formula & symmetry & case & theory & remark & result \\
\hline
VAu4 & C2/m & +3.6% shear strain between [010] and [100] & DFT-PBEsol & - & D(E) averaged from about 0.4 eV below to about 0.4 eV above E_F 0.765 states/eV per atom; strain energy 4.806 meV atom⁻¹; shearing stress 2.604 GPa \\
trigonal Al3Sc9N2 & No. 164 & - & DFT (LDA) & doubtful: the average over energy may be far from the value at the Fermi level itself, and can even change the other way & D(E) averaged from about 0.4 eV below to about 0.4 eV above E_F 0.780 states/eV per atom \\